Calculated properties

[HSE06] K₄NaHg₃F₁₂ [Im3̄m, No. 229]: computed bandgap Eg for a single spin orientation = 3.79 eV
[r²SCAN] Zr3Cu4Sn4 [Immm]: interband contribution to ε2 at 0.5 eV = 40, interband contribution to ε2 at 0.75 eV = 26, interband contribution to ε2 at 1 eV = 21, interband contribution to ε2 at 1.25 eV = 17, interband contribution to ε2 at 1.5 eV = 18, interband contribution to ε2 at 2 eV = 23
[r²SCAN] Sc₆Cu₅ [Immm, No. 71]: Sc 3d projected DOS at the Fermi level (states/eV per Sc atom) = 0.82, Cu 3d projected DOS at the Fermi level (states/eV per Cu atom) = 0.098
[r²SCAN] Na₃CrRh₂Se₆ [C2/m, No. 12]: formation energy relative to the convex hull = 21 meV/atom, cohesive energy Ec = 3.65 eV atom⁻¹, crystal density = 5.41 g/cm3
[r²SCAN] Sc₂HfFe [Pnma, No. 62]: zz component of the Sc electric-field-gradient tensor in its principal axis system = -2.90 ×10²¹ V/m², asymmetry parameter η of the Sc EFG tensor = 0.36, unsigned quadrupole coupling constant (QCC) of Sc = 15.4 MHz, highest Sc NQR frequency = 3.26 MHz, zz component of the Hf electric-field-gradient tensor in its principal axis system = -13.8 ×10²¹ V/m², asymmetry parameter η of the Hf EFG tensor = 0.51
[r²SCAN] ZrCo₂Sn₂ [Pmmn, No. 59]: plasma frequency ωp = 2.89 eV, r.m.s. Fermi speed = 4.22 ×10⁵ m/s, ρλ = 27.2 ×10⁻¹⁶ Ω m², plasma frequency along the direction where it is lowest = 0.72 eV, largest principal plasma frequency = 3.73 eV, ρλ along the most favorable axis = 16.0 ×10⁻¹⁶ Ω m²
[r²SCAN] CaLa₃Au₄ [I4/mmm, No. 139]: mean atoms-in-molecules (AIM) basin volume for Ca = 14.3 Å3, mean atoms-in-molecules (AIM) basin volume for La = 22.5 Å3, mean atoms-in-molecules (AIM) basin volume for Au = 31.7 Å3
[r²SCAN] La₈MgCo₄ [C2/m, No. 12]: electronic density of states at the Fermi level N(EF) = 0.81 per eV per atom